First-principles data

Within ωB97M-V//ωB97X-D3(BJ), gaseous SiH(OMe) (name: hydrido(methoxo)silicon) is found to have a Si 3p character of the orbital vacated on vertical ionization of 48 %, a Si 3s character of the orbital vacated on vertical ionization of 25 %, a H 1s character of the orbital vacated on vertical ionization of 19 % and a r.m.s. radius of the orbital that loses an electron on vertical ionisation of 1.6 Å.
Within ωB97M-V//ωB97X-D3(BJ), gaseous SiH(NiPr2) (name: (diisopropylamido)hydridosilicon) is found to have a Si 3p character of the orbital vacated on vertical ionization of 52 %, a Si 3s character of the orbital vacated on vertical ionization of 27 %, a H 1s character of the orbital vacated on vertical ionization of 14 % and a r.m.s. radius of the orbital that loses an electron on vertical ionisation of 1.6 Å.